First-principles data

otherwise hydrogen-terminated Ge(110) surface, reaction PCl3(g) → PCl2* + Cl* (dissociative adsorption) at two bonded surface atoms (bare Ge and bare Ge), periodic surface cell, 1.36 nm² / r2SCAN+rVV10 / d(P–Ge) at the TS (bond formed) 2.89 Å / d(Cl–Ge) at the TS (bond formed) 2.34 Å / TS bond length of the P–Cl bond that is cleaved 2.53 Å / lower bound on the imaginary vibrational wavenumber of the transition state 154 1/cm